Ca3SnS4 in P4/mmm by r2SCAN -> average net Bader charge per Ca atom 1.52 e, average net Bader charge per Sn atom 1.05 e, average net Bader charge per S atom -1.41 e
La1 Ni1 Sb1 in No. 186 by r2SCAN -> average net Bader charge per La atom 1.54 e, average net Bader charge per Ni atom -0.55 e, average net Bader charge per Sb atom -1.00 e
NiPdIn4 in I4/mcm by r2SCAN -> average net Bader charge per Ni atom -0.44 e, average net Bader charge per Pd atom -0.71 e, average net Bader charge per In atom 0.29 e
CsNaSiF6 in P312 by r2SCAN -> average net Bader charge per Cs atom 0.96 e, average net Bader charge per Na atom 0.91 e, average net Bader charge per Si atom 3.41 e, average net Bader charge per F atom -0.88 e
Au1 Sn6 Ti10 in No. 162 by r2SCAN -> average net Bader charge per Ti atom 1.10 e, average net Bader charge per Au atom -1.59 e, average net Bader charge per Sn atom -1.57 e
ZrTiN2 in I41/amd by r2SCAN -> average net Bader charge per Zr atom 2.06 e, average net Bader charge per Ti atom 1.77 e, average net Bader charge per N atom -1.92 e
Fe2SiO4 in R-3 by r2SCAN+U -> average net Bader charge per Fe atom 1.48 e, average net Bader charge per Si atom 3.30 e, average net Bader charge per O atom -1.56 e
Cu1 Er1 O8 W2 in No. 13 by r2SCAN -> average net Bader charge per Er atom 2.29 e, average net Bader charge per Cu atom 0.96 e, average net Bader charge per W atom 3.05 e, average net Bader charge per O atom -1.17 e
Ag1 Au2 Br3 Cs6 in No. 12 by r2SCAN+rVV10 -> average net Bader charge per Cs atom 0.80 e, average net Bader charge per Ag atom -0.70 e, average net Bader charge per Au atom -0.79 e, average net Bader charge per Br atom -0.83 e
beta-CuAlCl4 by r2SCAN+rVV10 -> average net Bader charge per Cu atom 0.66 e, average net Bader charge per Al atom 2.45 e, average net Bader charge per Cl atom -0.78 e
F7 La1 Sr2 in No. 156 by r2SCAN -> average net Bader charge per Sr atom 1.73 e, average net Bader charge per La atom 2.39 e, average net Bader charge per F atom -0.84 e
Cu6 Se2 Te1 in No. 15 by r2SCAN -> average net Bader charge per Cu atom 0.27 e, average net Bader charge per Te atom -0.33 e, average net Bader charge per Se atom -0.64 e